cubic O3Y2, (Ge_Y–Si_Y) defect complex, charge 0, C1 symmetry, local vibrational mode: the 2nd highest of 4, mainly a stretch of O-Si | r²SCAN (remark: its lab check passed, but had no case like this) | isotope shift of the harmonic wavenumber (³⁰Si in place of ²⁸Si at the defect's Si): -7.8 cm-1 | isotope shift of the harmonic wavenumber (¹⁸O in place of ¹⁶O at an O 1.68 Å from the defect's Si): -28.9 cm-1